Computed values

formula; space group; method; enthalpy of formation [eV per atom]
tetragonal Li₂SrTiO₄ (lithium strontium titanium oxide); I4mm; r2SCANh; -2.82